Computed values

Ca2ScSbO6 (P21/c), at 300 K; r2SCAN; lattice thermal conductivity along the a axis 6.7 W/(m·K); κ_L along b 6.7 W/(m·K); lattice thermal conductivity along [001] 7.2 W/(m·K)
Ca3Mn2Si3O12 (I41/a), at 300 K; r2SCAN+U; lattice thermal conductivity along the a axis 2.9 W/(m·K); κ_L along b 2.9 W/(m·K); lattice thermal conductivity along [001] 2.7 W/(m·K)
HfSnO₃ (R3̄), T = 300 K; r2SCAN+rVV10; κ_ph 13 W/(m·K); isotope-pure lattice thermal conductivity (LTC) 13 W/(m·K); κ_L at 100 nm grain size 5.0 W/(m·K); lattice thermal diffusivity α_L 6.8 mm²/s; constant-volume heat capacity 1.96 MJ/(m³ K); specific-heat-weighted anharmonic phonon linewidth in percent of frequency 1.8
PtSe₂F (P1̄), T = 300 K; r2SCAN+rVV10; lattice thermal conductivity along the a axis 4.8 W/(m·K); κ_L along b 6.3 W/(m·K); lattice thermal conductivity along [001] 1.1 W/(m·K)
Zn₂Al₂S₅ (P2₁), T = 600 K; r2SCAN; lattice thermal conductivity along the a axis 3.9 W/(m·K); κ_L along b 4.8 W/(m·K); lattice thermal conductivity along [001] 3.6 W/(m·K)
Li₂FeSiO₄ (P2₁/c), T = 600 K; r2SCAN+U; κ_ph 4.2 W/(m·K); isotope-pure lattice thermal conductivity (LTC) 4.2 W/(m·K); κ_L at 100 nm grain size 3.2 W/(m·K); lattice thermal diffusivity α_L 1.2 mm²/s; constant-volume heat capacity 3.54 MJ/(m³ K); specific-heat-weighted anharmonic phonon linewidth in percent of frequency 3.7
Li₃As (P6₃/mmc), T = 300 K; r2SCAN; κ_ph 3.3 W/(m·K); isotope-pure lattice thermal conductivity (LTC) 3.4 W/(m·K); κ_L at 100 nm grain size 2.7 W/(m·K); lattice thermal diffusivity α_L 1.5 mm²/s; constant-volume heat capacity 2.22 MJ/(m³ K); specific-heat-weighted anharmonic phonon linewidth in percent of frequency 6.3
Ga₃PSe₃ (Pmn2₁), T = 600 K; r2SCAN; κ_ph 3.3 W/(m·K); isotope-pure lattice thermal conductivity (LTC) 3.4 W/(m·K); κ_L at 100 nm grain size 2.4 W/(m·K); lattice thermal diffusivity α_L 2.0 mm²/s; constant-volume heat capacity 1.71 MJ/(m³ K); specific-heat-weighted anharmonic phonon linewidth in percent of frequency 2.2